NaBaInGa2P4 (No. 111) by PBEsol (remark: doubtful: it includes the strain energy of another functional's geometry) -> energy relative to the composition-weighted average of NaBaIn3P4 and NaBaGa3P4 in their P-43m forms -12.21 meV atom⁻¹